crystal & symmetry & theory & result \\
\hline
FePSe & P21/c & r2SCAN & magnetization M 0.0 μB/atom \\
SbSeBr & Pnma & r2SCAN+rVV10 & V/N 29 Å³/atom \\